Simulation summary

a shorted capacitor of polar (Pca21) Hf0.5Zr0.5O2 (001) between Mo(110) electrodes (8 cation planes thick, ordered alloy, bcc Mo strained to fit the film, abrupt single-domain model, polarization counted from cubic fluorite, with 1/2 H added for each outermost cation at its top interface, polarized toward the top interface) was studied in r²SCAN+rVV10 (remark: not checked against measurements; includes any change in the interface's reconstruction), where its energy change from the stoichiometric interface (relative to H2 at 0 K, uncorrected) equals -0.75 eV per H added.